DFT-r2SCAN run on low-density amorphous InGaZnO₄ (4.75 g/cm³), O atom (bonded to 2 In, 1 Ga and 1 Zn; 3.04 Å from the defect) at interstitial H (charge -1; as H on metal; nearest metals Ga at 1.7 Å, In at 2.0 Å, In at 2.4 Å, In at 3.2 Å and Ga at 3.4 Å) (remark: not checked against measurements; a learned potential made the glass; usually not the lowest form at this charge; without the cell's charged background, about 0.2 eV higher per unit of positive charge; with the core hole its sign may differ) finished: initial-state chemical shift of the O 1s binding energy from its mean in the defect-free film = -0.09 eV, O 1s BE shift (initial state only, same atom, defective minus pristine) = 0.02 eV